Computed values

Zn single atom on freestanding graphene with a V_6 hole (one C6 ring removed) edged by 6 substitutional O atoms by rev-vdW-DF2 on r²SCAN+rVV10 geometries (remark: not checked against measurements) -> energy barrier for passing through the monolayer from the landing site 0.54 eV
one Bi atom on free-standing monolayer 1T-PtSe2 with two Se vacancies, one in each face and as close as they can be by HSE06+rVV10 on r²SCAN+rVV10 geometries (remark: not checked against measurements; leaving the opening costs more) -> energy barrier for passing through the monolayer from the landing site 1.77 eV